First-principles data

At the GGA-PBE level, Ru7Co (Pmmm) shows a density of 11.81 g/cm^3, a mean nearest-neighbor separation of 2.617 Å, a unit-cell parameter a of 2.684 Å, a cell parameter along the b axis of 3.766 Å, a c-axis length of 10.66 Å and an average distance from the Ru site to its 12 nearest neighbors of 2.675 Å.
According to r2SCAN meta-GGA, Zr2TiSiO8 (I-4m2) (remark: doubtful: it includes the strain energy of another functional's geometry) has a formation energy from the elements of -3.46 eV atom⁻¹.
According to GGA-PBE, an atomically thin sheet of SnPt3S2Se6 (uniaxial Δa/a0 = +0.8%, with a the shortest lattice vector) has an EA of 4.54 eV.
According to PBE0@PBE, KLaTe2 (R-3m) (-3% axial strain in the [1-100] direction) has a calculated minimum direct band gap of 3.337 eV.
At the GGA-PBEsol level, MnRu2Al (I4/mmm) shows a volume of 12.8 Å^3/atom.
According to GGA-PBE, LiBPbO4 (I-4) has an effective mass of electrons of 0.62 m_0.
According to GGA-PBEsol, Sn3P2 (Pn-3m) has a volume of 27.5 Å^3/atom.
At the GFN1-xTB (tight binding) level, ordered GaP0.25As0.75 (Amm2) (biaxially strained by +3% in the (001) plane) (remark: without LO-TO splitting) shows an ω_max(Γ) of 277 cm^-1.
At the MACE-MPA-0+D3(BJ) (machine-learned potential) level, ordered Mg0.5Zn0.5SiO3 (C2/c) (shear strain of +0.75% between the [100] and [010] directions) shows an energy relative to the unstrained structure of 0.122 meV per atom and a σ_shear of 0.466 GPa.
At the PBE0 level, MgScAlO4 (Aem2) (at 6 GPa) shows a calculated band gap of 5.88 eV.
At the r2SCAN meta-GGA level, YSc5N6 (Pmmm) ((001) biaxial strain, ε∥ = +1.6%, ε⊥ = 0) shows a calculated band gap of 0.36 eV.
According to GGA-PBEsol, RuIrCo (P3m1) (-1% uniaxial strain along [11-20]) has a mean density of states in a window of roughly ±0.4 eV centred on EF of 1.196 states/eV per atom, a maximum local spin moment of 1.324 Bohr magnetons, an energy relative to the unstrained structure of 2.154 meV per atom and a σ_uniaxial (tensile > 0) of -5.486 GPa.
At the WC level, MoSi2-type HfPd2 (remark: without LO-TO splitting) shows an ω_max(Γ) of 191 cm^-1.
At the GGA-PBE level, TiMnO4 (Cmmm) shows a bulk modulus B0 of 221 GPa.
According to SevenNet-l3i5 (machine-learned potential), Cs2TaNbO6 (P4/mmm) has a formation energy from the elements of -2.28 eV atom⁻¹.
According to rev-vdW-DF2, Mo3VSe4Te4 (Cm) (+1% strain along the [100] axis, no transverse cell relaxation) has a mean density of states in a window of roughly ±0.4 eV centred on EF of 0.494 states/eV per atom, an energy relative to the unstrained structure of 0.259 meV per atom and a σ_uniaxial (tensile > 0) of 0.386 GPa.